DFT results

LiTlZrF6 (space group P312), (0001) biaxial strain, ε = +1.5% by r²SCAN -> lowest zone-center optical phonon frequency (negative if imaginary) 48.67 1/cm, direction-averaged optical dielectric constant 2.283, long-wavelength index of refraction (isotropic average) 1.511, double refraction (ne − no) 0.018
Y6WO12 (space group R-3), +2.4% uniaxial strain parallel to [0001] by HSE06 -> lowest zone-center optical phonon frequency (negative if imaginary) 111.8 1/cm
Ta2Mo3 (space group R-3m) by PET-OMat-S (machine-learned potential) -> lowest zone-center optical phonon frequency (negative if imaginary) 147.8 1/cm
Ta3NbW4 (space group P4/mmm) by HSE06 -> lowest zone-center optical phonon frequency (negative if imaginary) 43.44 1/cm
Al5P4Sb (space group Imm2) by r²SCAN -> lowest zone-center optical phonon frequency (negative if imaginary) 76.31 1/cm, direction-averaged lattice contribution to the thermal conductivity at room temperature 32.77 W/(m K), orientation-averaged phonon thermal conductivity at room temperature for isotopically pure material 33.10 W/(m K)
V4GaGe (space group P4/mmm), (001) biaxial strain, ε = +1% by HSE06 -> lowest zone-center optical phonon frequency (negative if imaginary) 133.1 1/cm
ZnPt2Si2 (space group C2/m) by GGA-PBEsol -> lowest zone-center optical phonon frequency (negative if imaginary) 60.51 1/cm, total EPC strength λ 0.406, electronic MFP λe (T = 300 K) 8.380 nm
Hg2Zn3STe4 (space group R3m) by PET-OMAD-S+D3(BJ) (machine-learned potential) -> lowest zone-center optical phonon frequency (negative if imaginary) 16.26 1/cm